{"compound": "ZnPd3", "space_group": "I4/mmm", "method": "GGA-PBEsol", "remark": "without LO-TO splitting", "highest Γ-point phonon frequency [cm⁻¹]": 225}
{"compound": "CuAgHgGeSe3Te", "space_group": "P1", "method": "r²SCAN", "formation energy from the elements [eV atom⁻¹]": -0.23}